Al2 Br3 I3 in P-6, hexagonal, 3 GPa by rev-vdW-DF2 -> calculated lowest direct bandgap 2.206 eV
Hg1 Mg1 Se3 Te1 Zn2 in Cm, monoclinic by GLLB-SC -> calculated lowest direct bandgap 1.738 eV
Hf1 S3 Se5 Zr3 in Cm, monoclinic by HSE06+D3 -> calculated lowest direct bandgap 1.229 eV
O4 Ru1 in C2/c, monoclinic, (001) in-plane biaxial strain of -2% by HSE06+D3 -> calculated lowest direct bandgap 3.901 eV, total energy per atom referenced to zero strain 1.644 meV atom⁻¹, average in-plane normal stress (+ tensile, − compressive) -0.511 GPa
ZnTl3AsSe4 in P1 by PBEsol+D3(BJ) -> calculated lowest direct bandgap 0.201 eV
C$_{14}$H$_8$Se$_2$ in P2$_1$/c, monoclinic by r²SCAN+D4 -> calculated lowest direct bandgap 2.562 eV
C7H6ClNO4S in P-1, -1.5% uniaxial strain along [001], other dimensions held by HSE06+D3(BJ) -> calculated lowest direct bandgap 3.659 eV
HfSiO4 in I41/amd, -1.5% uniaxial strain along [110] by SCAN -> calculated lowest direct bandgap 6.331 eV
Bi2 Ca1 O6 in P-31m, trigonal by MN15 -> calculated lowest direct bandgap 4.713 eV
Ba2BiBr in R-3m, on the lattice of Ba2BiI by GW (G0W0 from r²SCAN) -> calculated lowest direct bandgap 1.932 eV
In1 O4 Sc1 Zn1 in R3m, rhombohedral by DFT-LDA -> calculated lowest direct bandgap 1.853 eV
LiSeAsS in Cm by HSE06 hybrid DFT -> calculated lowest direct bandgap 1.000 eV
C$_2$H$_3$P in Cmc2$_1$, orthorhombic by RS-DDH+SOC -> calculated lowest direct bandgap 6.188 eV
O8 Ti1 Zr3 in P-43m, cubic, (001) in-plane biaxial strain of +2.4% by HSE06 hybrid DFT -> calculated lowest direct bandgap 5.099 eV, total energy per atom referenced to zero strain 15.66 meV atom⁻¹, average in-plane normal stress (+ tensile, − compressive) 9.671 GPa
body-centered cubic Ag$_3$PO$_4$, (001) in-plane biaxial strain of +1.5% by DFT (PBEsol) (remark: doubtful: the gap is so narrow that the bands may be crossed or inverted) -> calculated lowest direct bandgap 0.154 eV
Cd1 Pb3 S4 in P-43m, cubic by GW (G0W0 from HSE06) -> calculated lowest direct bandgap 2.137 eV, median energy of optical excitations 5.386 eV
C$_2$H$_8$ClNOGe in P-1, triclinic, 1.5 GPa by DD-RSH-CAM -> calculated lowest direct bandgap 7.824 eV
TiSn2Pt2S10 in P3m1 by DFT-LDA -> calculated lowest direct bandgap 0.381 eV
Si1 Te1 in Cmc2$_1$, orthorhombic, uniaxial strain ∥ [001]: +1.5%, transverse dimensions constant by DFT-LDA -> calculated lowest direct bandgap 0.295 eV
Al2 K1 O6 Ta1 in R-3, rhombohedral by SCAN -> calculated lowest direct bandgap 4.910 eV
Cd1 Hg4 Mg1 S6 in Cm, monoclinic by HSE06 hybrid DFT -> calculated lowest direct bandgap 1.381 eV
Br4 C6 O6 Ru2 in C2/m, monoclinic, 8 GPa by HSE06+D3 -> calculated lowest direct bandgap 3.397 eV
Mg2 O6 P1 Y1 in R3, rhombohedral by DFT (PBEsol) -> calculated lowest direct bandgap 4.985 eV
Al1 As1 In1 P1 in P3m1, trigonal by HSE06 hybrid DFT -> calculated lowest direct bandgap 1.604 eV, harmonic mean of the directional hole effective masses 0.237 m_e